Computed values

1. cubic platinum (space group Fm-3m), (111) cleavage through a layer of substitutional Ru on Pt sites, 3.72 Ru atoms/nm² (1 per 4 primitive surface cells), charge-neutral supercell, cleaved between atomic layers 2.27 Å apart: RPBE on rescaled r2SCAN geometries (remark: not checked against measurements) change in unrelaxed cleavage energy per Ru atom with respect to the pristine crystal 0.61 eV, rigid-block cohesive strength estimated at the separation of maximum traction in r2SCAN 25.9 GPa, relative change in cohesive strength vs. the pure crystal (estimated at the r2SCAN peak-stress separation) 10.4 %